Computed values

Formula	Space group	Theory	Remark	Enthalpy of formation [eV atom⁻¹]
TiSn₂TaS₈	P2/m	SOGGA	doubtful: it includes the strain energy of another functional's geometry	-0.76
Cr₃N₂	R3̄c	MACE-MPA-0 (machine-learned potential)	-	-0.45
Y₃Rh₂Sn	P4/mmm	PBEsol	-	-0.78
CsTl2NbTe3Se	Cm	r2SCAN	-	-0.72
Be₃ZnTeS₃	R3m	PBEsol	-	-0.76
KHBr₂	I4/mcm	PBEsol	-	-1.15
anti-Ruddlesden-Popper Na₄OI₂	-	PBEsol	-	-1.37
TiPdGe	P6̄m2	SevenNet-l3i5 (machine-learned potential)	-	-0.62
ordered Mg₀.₅Cd₁.₅Cu₃Ga	P3m1	r2SCAN	-	-0.12
V₂Mo₃Cr₄	P3̄m1	HSE06	doubtful: it includes the strain energy of another functional's geometry	0.40
La₃LuCo₂Sn₅	Cm	PBEsol	-	-0.62
Ba₂Ir₃O₉	I23	r2SCAN	-	-1.59